Calculated properties

| Formula | Space group | Case | Functional | Remark | γ_surf [J m-2] |
|---|---|---|---|---|---|
| NbRhCuIn | F-43m | (110) surface, 6.7 Å film | HISS | doubtful: it includes the strain energy of another functional's geometry | 1.96 |
| FrNaH2 | P4/nmm | (100) surface, 4.5 Å film | MS-PBEl | doubtful: it includes the strain energy of another functional's geometry | 0.14 |